Simulation summary

[r²SCAN+rVV10 with HSE06 band edges] cubic InP(111)B/antifluorite Li₂O(111) junction: E_v(InP) - E_v(Li₂O) = 2.63 eV, E_c(InP) - E_c(Li₂O) = -2.65 eV
[r²SCAN+rVV10 with HSE06 band edges] tetragonal Sr₂ZnN₂(001)/cubic CaS(100) junction: E_v(Sr₂ZnN₂) - E_v(CaS) = 0.352 eV, E_c(Sr₂ZnN₂) - E_c(CaS) = -1.42 eV
[r²SCAN+rVV10 with HSE06 band edges] sulvanite-type Cu₃VSe₄(100)/cubic Si(110) junction, coincidence cell 4: E_v(Cu₃VSe₄) - E_v(Si) = -0.450 eV, E_c(Cu₃VSe₄) - E_c(Si) = 0.130 eV
[r²SCAN+rVV10 with HSE06 band edges] orthorhombic Ta₃N₅(110)/antiperovskite K₃OI(100) junction: E_v(Ta₃N₅) - E_v(K₃OI) = 1.09 eV, E_c(Ta₃N₅) - E_c(K₃OI) = 0.969 eV
[r²SCAN+rVV10 with HSE06 band edges] P63/mmc BaAgSb(11-20) on P42/mnm GeO2(100): E_v(BaAgSb) - E_v(GeO₂) = 3.93 eV, E_c(BaAgSb) - E_c(GeO₂) = 0.535 eV
[r²SCAN+rVV10 with HSE06 band edges] α-Li₃N(101̄0)/cubic Li₂S(111) junction: E_v(Li₃N) - E_v(Li₂S) = 1.76 eV, E_c(Li₃N) - E_c(Li₂S) = -0.556 eV
[r²SCAN+rVV10 with HSE06 band edges] hexagonal AlN(101̄0)/cubic Xe(100) junction: E_v(AlN) - E_v(Xe) = 1.50 eV, E_c(AlN) - E_c(Xe) = 0.173 eV
[r²SCAN+rVV10 with HSE06 band edges] orthorhombic ScAlN₂(100) [wurtzite (11-20)]/hexagonal Na₃As(101̄0) junction: E_v(ScAlN₂) - E_v(Na₃As) = -2.28 eV, E_c(ScAlN₂) - E_c(Na₃As) = 1.21 eV